First-principles data

HSE06 run on AlTiSiN(101̄0) surface [P6₃mc, no. 186], 9.8 Å film (remark: doubtful: a label or description may not fit the structure that was computed) finished: calculated band gap = 0.00 eV
PBEsol run on Ti₄Ir₂Co [R3̄m, no. 166], neutral Ti vacancy (V(Ti)) (7-fold site), 28-atom cell finished: near-Fermi-level density of states (DOS, window half-width ≈ 0.4 eV) = 0.837 states/eV per atom, largest local spin magnetic moment μ_spin = 0.000 μ_B
HSE06 run on V₇Ru(100) surface [I4/mmm, no. 139], 10.5 Å film finished: calculated band gap = 0.00 eV
r²SCAN+D4 run on LiCuGa₂Se₄ [I4̄2m, no. 121], Si at the Ga position (Si(Ga)), 1 in 10 (remark: doubtful: it includes the strain energy of another functional's geometry) finished: energy of substitution = 2.02 eV
PET-MAD-S 1.6 (machine-learned potential) run on In₅S₇ [C2/m, no. 12] finished: lowest q = 0 optical phonon frequency ν_opt (minus sign if imaginary) = 23.65 cm^-1
r2SCAN run on Ru2CuAl3 [Cmmm], (010) surface, 18.7 Å film finished: γ_surf = 2.21 J m⁻²
PBEsol run on Cd₅SSe₃Te [R3m, no. 160] finished: bulk modulus B = 51 GPa
optPBE-vdW run on Y5Rh2O12 [C2/m] finished: near-Fermi-level density of states (DOS, window half-width ≈ 0.4 eV) = 0.392 states/eV per atom, spin polarization P close to the Fermi level = -26.15 %, largest local spin magnetic moment μ_spin = 0.777 μ_B
SCAN0 run on CdHg₂SeTe₂ [C2, no. 5] finished: calculated largest spacing between adjacent energy levels near the Fermi level = 0.671 eV, calculated E_gap (HOMO-LUMO) = 0.671 eV
HSE06 run on chalcopyrite cadmium silicon arsenide [I4̄2d, no. 122], W at the Cd position (W(Cd)), 1 in 8 finished: calculated E_gap (HOMO-LUMO) = 0.850 eV
HSE06 run on BeV2O6 [C2], neutral O vacancy (site 1 of 3), 36-atom cell finished: calculated largest spacing between adjacent energy levels near the Fermi level = 2.367 eV, calculated E_gap (HOMO-LUMO) = 2.367 eV, total magnetization of the cell = 2 μ_B
rVV10 run on plutonium tribromide [Cmcm, no. 63], La at the Pu position (La(Pu)), 1 in 6 finished: energy of substitution = -1.38 eV
PET-OMat-S (machine-learned potential) run on InGa₅TeSe₅, neutral Ga vacancy (V(Ga)) (site 4 of 5) in a sheet, 36-atom cell, from the pure elements finished: ΔEf = 2.36 eV
vdW-DF2 run on Cu₆MnWSe₈ [P4̄m2, no. 115], neutral Se vacancy (V(Se)) (next to 3 Cu and 1 Mn), 32-atom cell finished: total magnetization of the cell = 7.997 μ_B, largest local spin magnetic moment μ_spin = 3.831 μ_B
PBEsol+DMFT run on Ag2Mn2TiSe6 [P-31m] finished: largest persistent d-electron local moment in the paramagnet = 3.936 μ_B, maximum equal-time d-shell moment = 4.056 μ_B
GW (G₀W₀@r²SCAN) run on YInGeS4 [P21], Zr substituting for Y, 1 in 4 finished: calculated largest spacing between adjacent energy levels near the Fermi level = 1.716 eV, calculated E_gap (HOMO-LUMO) = 0.848 eV
rSCAN run on zinc telluride [R3̄m, no. 166], 2D sheet, 3 layers finished: electron affinity = 4.12 eV; vs expt.: ZnTe (F-43m): electron affinity = 3.5 eV (approximate value)
HSE06 run on ScCd3InO6 [R3m], neutral Sc-on-In antisite, 44-atom cell finished: calculated largest spacing between adjacent energy levels near the Fermi level = 1.949 eV, calculated E_gap (HOMO-LUMO) = 1.949 eV
PBEsol+DMFT run on MgMnP(100) surface [P4/nmm, no. 129], 9.3 Å film finished: largest persistent d-electron local moment in the paramagnet = 3.298 μ_B, maximum equal-time d-shell moment = 3.479 μ_B
r2SCAN run on KSrBr3 [Cmcm], (110) surface, 12.6 Å film finished: calculated band gap = 4.58 eV
r²SCAN+SOC run on Ta₃NbC₂N₂ [P6̄m2, no. 187] finished: near-Fermi-level density of states (DOS, window half-width ≈ 0.4 eV) = 0.493 states/eV per atom
r2SCAN run on Ru₄CuAl₅(110) surface [P4/mmm, no. 123], 8.5 Å film finished: mean nearest-neighbor separation = 2.533 Å, z_max − z_min of the slab's atomic positions = 6.573 Å, shortest interatomic distance = 2.466 Å
LDA run on Ca2Mg10AlGa3 [C2] (remark: doubtful: it includes the strain energy of another functional's geometry) finished: ΔH_mix relative to CaMg₅Ga₂ (Immm) and CaMg₅Al₂ (Immm) = 2.360 meV atom⁻¹
AM05 run on HfZrN2 [P-6m2], neutral N vacancy, 48-atom cell finished: near-Fermi-level density of states (DOS, window half-width ≈ 0.4 eV) = 0.281 states/eV per atom